First-principles data

Calculations on chalcopyrite cadmium silicon diarsenide with hybrid DFT (HSE06) yield an assured valence-band density of states effective mass at the HSE06 level of 0.29 m_0.